Computed values

1. bare Pt(111), surface Pt atom (bonded to 9 Pt, and to N and Hf of the adsorbate; 0.3 Å above the adsorbate-free surface's top heavy atom) beside the adsorbed product of the step Hf(NMe2)4 → Hf(NMe2)3* + NMe2*, coverage 0.94 per nm²: RPBE ΔSCF on r2SCAN+rVV10 geometries (remark: its lab check passed, but had no case like this; the program warned about the relaxation's electronic state; the product may have lower forms) Pt 4f7/2 core-level binding energy relative to EF (calibrated against one experimental peak) 71.27 eV, Pt 4f7/2 BE shift from the substrate signal 0.20 eV